crystal  symmetry  case  method  remark  result  expt.
tetragonal MnNi₅Se₈  I4̄m2, No. 119  chromium at the nickel position (6-fold site), sublattice concentration 1/10  BEEF-vdW  -  density of states within about 0.4 eV of the Fermi energy 0.599 states/eV per atom; near-EF spin polarization -15.56 %; cell spin magnetic moment 6.16 μB; highest spin moment of any atom 3.126 μB  -
rhombohedral La₂PtSe  R3̄m, No. 166  -  HSE06  -  density of states within about 0.2 eV of the Fermi energy 0.436 states/eV per atom  -
CaLaSi2  Cmcm  -  GGA-PBEsol  without LO-TO splitting  highest-frequency Γ mode without LO–TO splitting 363 cm-1  -
karrooite (MgTi₂O₅)  Cmcm, No. 63  calcium at the titanium position, sublattice concentration 1/12  GGA-PBEsol  -  substitution energy E_sub 6.1 eV  -
tetragonal CrPd₄  I4/m, No. 87  -  PET-OMat-S (machine-learned potential)  not the ground state  elastic constant C44 86.47 GPa; Hill-averaged Poisson ratio 0.308; polycrystalline longitudinal sound velocity 4.432 km/s; S-wave velocity of the polycrystalline material 2.333 km/s; θD from elastic constants 314.6 K  -
orthorhombic YAgTeS  Cmm2, No. 35  -  r²SCAN  -  hole effective mass mh* harmonically averaged over directions 0.498 m0; mixing energy relative to YAgS₂ and YAgTe₂ in the P4̄21m structure 27.22 meV/atom  -
monoclinic La₂Pd₂Au₃  C2/m, No. 12  -  GGA-PBEsol  -  density of states within about 0.4 eV of the Fermi energy 0.483 states/eV per atom  -
monoclinic Mg₂Hg₆SeSTe₆  Pm, No. 6  -  SCAN  doubtful: it includes the strain energy of another functional's geometry  mixing energy relative to MgHg₃SeTe₃ and MgHg₃STe₃ in the R3m structure -1.149 meV/atom  -
orthorhombic In₄Al₄N₂AsP₅  Imm2, No. 44  -  GGA-PBEsol  -  mixing energy relative to In₂Al₂NAs₃ and In₂Al₂NP₃ in the Amm2 structure 3.998 meV/atom  -
tetragonal La₅Cu₂Bi  I4/mcm, No. 140  barium at the lanthanum position (12-fold site), sublattice concentration 1/20  r²SCAN  -  cell parameter a 8.509 Å; lattice parameter c 13.50 Å; avg. dopant–NN distance (12 neighbors) 3.690 Å; ΔV_atom/V_atom 1.715 %  -
orthorhombic CuTa₂O₆  Immm, No. 71  lithium at the copper position (site 2 of 2), sublattice concentration 1/4  HSE06  doubtful: it includes the strain energy of another functional's geometry  substitution energy E_sub -1.1 eV  -
tetragonal KNaMg₂Bi₂  P4mm, No. 99  -  r²SCAN  -  theoretical VBM–CBM gap 0.7 eV  -
triclinic Cd₃Hg₂STe₄(010)  P1, No. 1  4.5 Å slab  GGA-PBEsol  -  electron affinity χ 3.6 eV  -
monoclinic CaAl₂O₄  P2₁/m, No. 11  strontium at the calcium position, sublattice concentration 1/4  HSE12s  -  theoretical largest energy gap near the Fermi level 7.132 eV; theoretical occupied-unoccupied gap 7.132 eV  -
trigonal BaY₂S₃  P3̄m1, No. 164  scandium at the yttrium position, sublattice concentration 1/8  r²SCAN  -  substitution energy E_sub 0.6 eV  -
tetragonal NaAlSi  P4/nmm, No. 129  neutral aluminum-on-silicon antisite, simulation box of 24 atoms  WC  doubtful  density of states within about 0.4 eV of the Fermi energy 0.184 states/eV per atom  -
ZrNb2CN2  P-3m1  (10-10) surface, 8.2 Å film  GGA-PBEsol  -  E_vac − EF 4.1 eV  -
Zr5Se4  I4/m  (001) surface, 3.6 Å film  HSE06  -  electron affinity χ 3.3 eV  -
monoclinic Cu₂ZnGa₂S₅  Cm, No. 8  -  r²SCAN  -  volume per atom 19 A^3/atom  -
monoclinic Ca₃Ga₅  P2₁/m, No. 11  -  GGA-PBEsol  -  density of states within about 0.4 eV of the Fermi energy 0.328 states/eV per atom  -
NbO-type MoN  -  oxygen at the nitrogen position, sublattice concentration 1/12  HISS  -  density of states within about 0.4 eV of the Fermi energy 0.235 states/eV per atom  -
rhombohedral ZnCr₂SnO₆  R3, No. 146  neutral oxygen vacancy (site 1 of 2), simulation box of 40 atoms  GGA-PBEsol  -  theoretical largest energy gap near the Fermi level 0.443 eV; theoretical occupied-unoccupied gap 0.443 eV  -
orthorhombic Fe₂AlB₂  Cmmm, No. 65  nickel at the iron position, sublattice concentration 1/10  HSE06  -  density of states within about 0.4 eV of the Fermi energy 0.113 states/eV per atom; near-EF spin polarization 24.13 %; cell spin magnetic moment 16.99 μB; highest spin moment of any atom 2.115 μB  -
tetragonal RuCu₃Al₄  P4/mmm, No. 123  neutral copper vacancy (site 2 of 3), simulation box of 32 atoms  vdW-DF-cx  -  density of states within about 0.4 eV of the Fermi energy 0.347 states/eV per atom  -
orthorhombic Pt₂PdGe  Fmmm, No. 69  neutral palladium vacancy, relative to the pure elements, supercell of 32 atoms  HSE06  doubtful: it includes the strain energy of another functional's geometry  formation energy E_f 1.4 eV  -
Zr2RuGe2  P4/mbm  (100) surface, 6.4 Å film  r²SCAN  -  density of states within about 0.2 eV of the Fermi energy 0.678 states/eV per atom  -
hexagonal YPt₂Sn(101̄0)  P6₃/mmc, No. 194  3.9 Å slab  HSE06  -  density of states within about 0.2 eV of the Fermi energy 0.468 states/eV per atom  -
CdI2-type HfSe₂  -  -  HSE06  -  theoretical largest energy gap near the Fermi level 1.157 eV; theoretical occupied-unoccupied gap 1.157 eV  band gap = 1.1 eV
monoclinic Ge₃S₂Se  P2₁/m, No. 11  tellurium at the sulfur position (site 2 of 2), sublattice concentration 1/8  optB88-vdW  -  substitution energy E_sub 0.8 eV  -
orthorhombic Hg₃Zn₃S₄Se₂  Pmm2, No. 25  neutral hydrogen interstitial, relative to the pure elements, supercell of 24 atoms  r2SCAN+D3(BJ)-ATM+SOC  doubtful: it includes the strain energy of another functional's geometry  formation energy E_f 1.5 eV  -
Hf6ZrC3N4  C2/m  neutral C vacancy (site 1 of 2), 42-atom cell, from the pure elements  optB88-vdW  doubtful: it includes the strain energy of another functional's geometry  formation energy E_f 2.3 eV  -
orthorhombic HfZr₄CN₄(010)  Imm2, No. 44  4.6 Å slab  HSE03  -  E_vac − EF 2.6 eV  -